compound	method	shortest bond from adsorbate Al to surface Ru [Å]	shortest bond from adsorbate Al to surface Al [Å]	shortest bond from adsorbate C to surface Ru [Å]	longest Al-C bond length within the adsorbate [Å]	longest C-C bond length within the adsorbate [Å]
Al(C2H5)2 on the Al/Ru-terminated (110) surface of RuAl	rev-vdW-DF2	2.45	2.88	2.35	2.20	1.54